Computed values

molybdenum monocarbide (MoC), (10-10)-oriented film, around 8 angstroms thick, outermost carbon swapped out for arsenic | GGA-PBE | density of states within about 0.2 eV of the Fermi level: 0.734 states/eV per atom